Simulation summary

At the r²SCAN level, matlockite (lead chlorofluoride) shows a frequency of the most intense IR-active phonon of 68 cm^-1, an intensity of the strongest infrared line of 542 km/mol, a total integrated IR intensity of 962 km/mol and a max. polar LO freq. of 352 cm^-1.
At the r2SCAN+rVV10 and r2SCAN level, Bi₄SnSe₇ (P-3m1) shows a frequency of the most intense IR-active phonon of 65 cm^-1, an intensity of the strongest infrared line of 4874 km/mol, a total integrated IR intensity of 6520 km/mol and a max. polar LO freq. of 179 cm^-1.
According to r²SCAN, norsethite barium magnesium carbonate (R-3c) has a frequency of the most intense IR-active phonon of 1447 cm^-1, an intensity of the strongest infrared line of 5028 km/mol, a total integrated IR intensity of 7009 km/mol and a max. polar LO freq. of 1575 cm^-1.
According to r²SCAN, Zr(AsO4)F (C2/m) has a frequency of the most intense IR-active phonon of 735 cm^-1, an intensity of the strongest infrared line of 1202 km/mol, a total integrated IR intensity of 6225 km/mol and a max. polar LO freq. of 1046 cm^-1.
At the r2SCAN+rVV10 and r2SCAN level, Zn₂TeSe (P-4m2) shows a frequency of the most intense IR-active phonon of 196 cm^-1, an intensity of the strongest infrared line of 230 km/mol, a total integrated IR intensity of 635 km/mol and a max. polar LO freq. of 229 cm^-1.
According to r2SCAN+rVV10 and HSE06, Ba₂MnS₃ (Pnma) has a frequency of the most intense IR-active phonon of 185 cm^-1, an intensity of the strongest infrared line of 390 km/mol, a total integrated IR intensity of 1972 km/mol and a max. polar LO freq. of 325 cm^-1.
At the r²SCAN level, antifluorite magnesium germanide (Fm-3m) shows a frequency of the most intense IR-active phonon of 220 cm^-1, an intensity of the strongest infrared line of 1222 km/mol, a total integrated IR intensity of 1222 km/mol and a max. polar LO freq. of 270 cm^-1.
At the r2SCAN+rVV10 and r2SCAN level, zinc tetrafluoroborate (C2/c) shows a frequency of the most intense IR-active phonon of 948 cm^-1, an intensity of the strongest infrared line of 1220 km/mol, a total integrated IR intensity of 4133 km/mol and a max. polar LO freq. of 1334 cm^-1.